Simulation summary

r²SCAN run on Re2C (P63/mmc) finished: reflectivity for light of wavelength 450 nm = 54 %, reflectivity for light of wavelength 550 nm = 48 %, reflectivity for light of wavelength 633 nm = 46 %, reflectivity for light of wavelength 650 nm = 46 %
r²SCAN run on TaRh2Cu (P4/mmm) finished: reflectivity for light of wavelength 450 nm = 63 %, reflectivity for light of wavelength 550 nm = 59 %, reflectivity for light of wavelength 633 nm = 58 %, reflectivity for light of wavelength 650 nm = 59 %
r²SCAN run on Ag3GaAl2 (Pmmn) finished: reflectivity for light of wavelength 450 nm = 75 %, reflectivity for light of wavelength 550 nm = 73 %, reflectivity for light of wavelength 633 nm = 70 %, reflectivity for light of wavelength 650 nm = 70 %
r²SCAN run on SrNi2Sb2 (I4/mmm) finished: reflectivity for light of wavelength 450 nm = 35 %, reflectivity for light of wavelength 550 nm = 48 %, reflectivity for light of wavelength 633 nm = 54 %, reflectivity for light of wavelength 650 nm = 54 %
r²SCAN run on 312 MAX phase Zr3SnC2 finished: reflectivity for light of wavelength 450 nm = 45 %, reflectivity for light of wavelength 550 nm = 50 %, reflectivity for light of wavelength 633 nm = 51 %, reflectivity for light of wavelength 650 nm = 51 %
r²SCAN run on HfTiCAs (P63mc) finished: reflectivity for light of wavelength 450 nm = 42 %, reflectivity for light of wavelength 550 nm = 43 %, reflectivity for light of wavelength 633 nm = 42 %, reflectivity for light of wavelength 650 nm = 43 %
r²SCAN run on Ca3Pd4Zn4 (Immm) finished: reflectivity for light of wavelength 450 nm = 55 %, reflectivity for light of wavelength 550 nm = 66 %, reflectivity for light of wavelength 633 nm = 69 %, reflectivity for light of wavelength 650 nm = 69 %
r²SCAN run on Mg2AgAu3 (P4/mmm) finished: reflectivity for light of wavelength 450 nm = 81 %, reflectivity for light of wavelength 550 nm = 85 %, reflectivity for light of wavelength 633 nm = 85 %, reflectivity for light of wavelength 650 nm = 85 %
r²SCAN+U run on NiBO3 (R-3c) finished: reflectivity for light of wavelength 450 nm = 11 %, reflectivity for light of wavelength 550 nm = 24 %, reflectivity for light of wavelength 633 nm = 25 %, reflectivity for light of wavelength 650 nm = 25 %
r²SCAN run on Ca4AgAu3 (I4/mmm) finished: reflectivity for light of wavelength 450 nm = 52 %, reflectivity for light of wavelength 550 nm = 51 %, reflectivity for light of wavelength 633 nm = 49 %, reflectivity for light of wavelength 650 nm = 51 %
r²SCAN run on La2Cu5Au5 (Pmmm) finished: reflectivity for light of wavelength 450 nm = 47 %, reflectivity for light of wavelength 550 nm = 51 %, reflectivity for light of wavelength 633 nm = 53 %, reflectivity for light of wavelength 650 nm = 56 %
r²SCAN run on ordered LaZn2In1.5Ga0.5 (P-4m2) finished: reflectivity for light of wavelength 450 nm = 57 %, reflectivity for light of wavelength 550 nm = 56 %, reflectivity for light of wavelength 633 nm = 59 %, reflectivity for light of wavelength 650 nm = 59 %
r²SCAN run on CaMg9Al3 (C2/m) finished: reflectivity for light of wavelength 450 nm = 82 %, reflectivity for light of wavelength 550 nm = 81 %, reflectivity for light of wavelength 633 nm = 81 %, reflectivity for light of wavelength 650 nm = 81 %
r²SCAN run on Sc2FeRh5B2 (P4/mbm) finished: reflectivity for light of wavelength 450 nm = 49 %, reflectivity for light of wavelength 550 nm = 55 %, reflectivity for light of wavelength 633 nm = 54 %, reflectivity for light of wavelength 650 nm = 55 %
r²SCAN run on La2NiGa3 (Cm) finished: reflectivity for light of wavelength 450 nm = 54 %, reflectivity for light of wavelength 550 nm = 53 %, reflectivity for light of wavelength 633 nm = 53 %, reflectivity for light of wavelength 650 nm = 52 %
r²SCAN run on YZn2In (Pmma) finished: reflectivity for light of wavelength 450 nm = 59 %, reflectivity for light of wavelength 550 nm = 60 %, reflectivity for light of wavelength 633 nm = 60 %, reflectivity for light of wavelength 650 nm = 60 %
r²SCAN run on ScCu2Si2 (I4/mmm) finished: reflectivity for light of wavelength 450 nm = 49 %, reflectivity for light of wavelength 550 nm = 52 %, reflectivity for light of wavelength 633 nm = 54 %, reflectivity for light of wavelength 650 nm = 54 %
r²SCAN+rVV10 run on CaSn2Bi (P4/mmm) finished: reflectivity for light of wavelength 450 nm = 73 %, reflectivity for light of wavelength 550 nm = 79 %, reflectivity for light of wavelength 633 nm = 80 %, reflectivity for light of wavelength 650 nm = 80 %
r²SCAN run on Sc3HfP4 (Cmmm) finished: reflectivity for light of wavelength 450 nm = 41 %, reflectivity for light of wavelength 550 nm = 39 %, reflectivity for light of wavelength 633 nm = 36 %, reflectivity for light of wavelength 650 nm = 35 %
r²SCAN run on Ca2LaCu4Si4 (Immm) finished: reflectivity for light of wavelength 450 nm = 47 %, reflectivity for light of wavelength 550 nm = 43 %, reflectivity for light of wavelength 633 nm = 48 %, reflectivity for light of wavelength 650 nm = 50 %
r²SCAN run on Mg2RhIr (Cm) finished: reflectivity for light of wavelength 450 nm = 62 %, reflectivity for light of wavelength 550 nm = 60 %, reflectivity for light of wavelength 633 nm = 56 %, reflectivity for light of wavelength 650 nm = 56 %
r²SCAN run on full-Heusler Pd2TiSn finished: reflectivity for light of wavelength 450 nm = 44 %, reflectivity for light of wavelength 550 nm = 51 %, reflectivity for light of wavelength 633 nm = 44 %, reflectivity for light of wavelength 650 nm = 43 %
r²SCAN run on Ti2FeIn (P4/mmm) finished: reflectivity for light of wavelength 450 nm = 48 %, reflectivity for light of wavelength 550 nm = 51 %, reflectivity for light of wavelength 633 nm = 52 %, reflectivity for light of wavelength 650 nm = 53 %
r²SCAN run on Ti3Al (trititanium aluminide) (Pmmn) finished: reflectivity for light of wavelength 450 nm = 54 %, reflectivity for light of wavelength 550 nm = 54 %, reflectivity for light of wavelength 633 nm = 56 %, reflectivity for light of wavelength 650 nm = 56 %